DFT results

Formula & Symmetry & Method & Remark & Energy relative to the composition-weighted average of Ba2IrNiO6 and Sr2IrNiO6 in their Fm-3m forms [meV atom⁻¹] \\
\hline
BaSrIrNiO6 & F-43m & DFT (r2SCAN) & doubtful: the cell and its end members may not have kept one structure & 6.693 \\